Calculated properties

Q: What does r²SCAN+rVV10 give for the reaction Si-CH3 + HBr → Si-Br + CH4 of one molecule with one Si-CH3 bond in Si₃₀C₁₀O₅₅H₃₀ supercell representing OSG (SiCOH) with 1 terminal methyl per 3 Si (at the saddle point for cleavage of one 1.84 Å bond selected for a low-lying TS, attacked Si coordinated to 3 O and 1 C, departing C to 3 H and 1 Si at 111°, 111° and 111° relative to that bond) (remark: the glass is a bond-switching model)?
A: The q_Bader(attacked Si) is 3.17 e, the atoms-in-molecules (AIM) net charge of the leaving carbon is -0.28 e, the atoms-in-molecules (AIM) net charge of the molecule's bromine is -0.70 e and the net Bader charge on the transferring H is -0.05 e.

Task: estimate the r²SCAN+rVV10 result for the reaction Si-C + HCl → Si-Cl + H-C of one molecule with one Si-C bond in hydrogenated amorphous silicon carbide (a-SiC:H, 42 at.% H, Si₄₀C₄₄H₆₀ cell) (at one 1.88 Å bond picked for a low transition state, with the attacked Si bonded to 3 C and 1 Si, and the leaving C to 2 H and 2 Si at angles of 111°, 111° and 112° to the bond, in the product) (remark: the glass is a bond-switching model).
Answer: q_Bader(attacked Si) 1.93 e, atoms-in-molecules (AIM) net charge of the leaving carbon -0.72 e, atoms-in-molecules (AIM) net charge of the molecule's chlorine -0.77 e and net Bader charge on the transferring H 0.00 e

Task: estimate the r²SCAN+rVV10 result for the reaction Si-N + CH3OH → Si-OCH3 + H-N of one molecule with one Si-N bond in a-SiBCN containing 8 at.% H (Si₂₈B₂₄N₅₄C₈H₁₀ cell) (precursor complex for attack at the Si of one SiN4 unit, on a typical 1.75 Å bond whose leaving N is shared by 3 Si at 99° and 125° to it) (remark: the glass is a bond-switching model).
Answer: q_Bader(attacked Si) 3.11 e, atoms-in-molecules (AIM) net charge of the leaving nitrogen -2.32 e, atoms-in-molecules (AIM) net charge of the molecule's oxygen -1.19 e and net Bader charge on the transferring H 0.62 e

Task: estimate the r²SCAN+rVV10 result for the reaction Si-H + H2 → Si-H + H2 of one molecule with one Si-H bond in Si-rich a-SiN:H with 13 at.% H (Si₅₂N₅₆H₁₆ model) (at one 1.49 Å bond picked as typical, with the attacked Si bonded to 1 H, 1 N and 2 Si, and the leaving H to 1 Si, at the transition state) (remark: the glass is a bond-switching model; other bonds change too).
Answer: q_Bader(attacked Si) 1.52 e, atoms-in-molecules (AIM) net charge of the leaving hydrogen -0.38 e, Bader effective charge of the attacking H atom from the molecule -0.50 e and net Bader charge on the transferring H 0.08 e

Q: What does r²SCAN+rVV10 give for the reaction Si-O + HCl → Si-Cl + H-O of one molecule with one Si-O bond in BPSG (Si₂₈B₆P₄O₇₅ model, Si:B:P = 14:3:2) (TS for attack on Si with 4 O ligands, at one bond of length 1.61 Å selected for a low transition state, leaving O attached to 2 Si at 140° relative to the bond) (remark: the glass is a bond-switching model; the highest of 2 saddles; the attacked bond doesn't fully break)?
A: The q_Bader(attacked Si) is 3.26 e, the atoms-in-molecules (AIM) net charge of the leaving oxygen is -1.54 e, the atoms-in-molecules (AIM) net charge of the molecule's chlorine is -0.72 e and the net Bader charge on the transferring H is 0.70 e.

Task: estimate the r²SCAN+rVV10 result for the reaction Si-H + NH3 → Si-NH2 + H2 of one molecule with one Si-H bond in hydrogenated a-Si containing 10 atomic percent hydrogen (represented by H₁₂Si₁₀₈) (at one 1.5 Å bond picked for a low transition state, with the attacked Si bonded to H at 1.50, Si at 2.32, Si at 2.36 and Si at 2.37 Å, and the leaving H to 1 Si, before the molecule comes) (remark: a learned potential made the glass).
Answer: q_Bader(attacked Si) 0.71 e and atoms-in-molecules (AIM) net charge of the leaving hydrogen -0.63 e

Q: What does r²SCAN+rVV10 give for the reaction Si-C + HBr → Si-Br + H-C of one molecule with one Si-C bond in a-SiOCN containing 11 at.% H (Si₄₀O₄₀N₁₈C₁₀H₁₄ cell) (at one 1.88 Å bond picked as typical, with the attacked Si bonded to 2 O, 1 N and 1 C, and the leaving C to 2 H and 2 Si at angles of 106°, 106° and 129° to the bond, with the molecule beside it, before it reacts) (remark: the glass is a bond-switching model)?
A: The q_Bader(attacked Si) is 3.11 e, the atoms-in-molecules (AIM) net charge of the leaving carbon is -1.50 e, the atoms-in-molecules (AIM) net charge of the molecule's bromine is -0.25 e and the net Bader charge on the transferring H is 0.25 e.

Q: What does r²SCAN+rVV10 give for the reaction Si-O + NH3 → Si-NH2 + H-O of one molecule with one Si-O bond in a-ZrSiO₄ (at one 1.67 Å bond picked for a low transition state, with the attacked Si bonded to 4 O, and the leaving O to 1 Si and 2 Zr at angles of 98° and 105° to the bond, before the molecule comes) (remark: a learned potential made the glass)?
A: The q_Bader(attacked Si) is 3.22 e and the atoms-in-molecules (AIM) net charge of the leaving oxygen is -1.48 e.

Task: estimate the r²SCAN+rVV10 result for the reaction Si-O + H2 → Si-H + H-O of one molecule with one Si-O bond in low-density amorphous SiO₂ (unreacted host alone, at one 1.62 Å bond selected for a low saddle-point energy, between the attacked Si (bonded to 4 O) and the leaving O (bonded to 2 Si, bond angle 129°)) (remark: the glass is a bond-switching model).
Answer: q_Bader(attacked Si) 3.26 e and atoms-in-molecules (AIM) net charge of the leaving oxygen -1.63 e

Q: What does r²SCAN+rVV10 give for the reaction Si-O + CH3OH → Si-OCH3 + H-O of one molecule with one Si-O bond in a-HfSiO₄ (at one 1.59 Å bond picked for a low product, with the attacked Si bonded to 4 O, and the leaving O to 1 Si and 1 Hf at an angle of 103° to the bond, with the molecule beside it, before it reacts) (remark: a learned potential made the glass; other bonds change too)?
A: The q_Bader(attacked Si) is 3.22 e, the atoms-in-molecules (AIM) net charge of the leaving oxygen is -1.47 e, the atoms-in-molecules (AIM) net charge of the molecule's oxygen is -1.23 e and the net Bader charge on the transferring H is 0.65 e.